formula, functional, remark, ΔrE for separately adsorbed species [eV]
I stripping from SiIOC(CH3)(CHC(CH3)(O))* to SiOC(CH3)(CHC(CH3)(O))* + I* on NiSi(010) with Ni/Si termination (axes b < a < c), r2SCAN+rVV10//rev-vdW-DF2, not checked against measurements, 0.08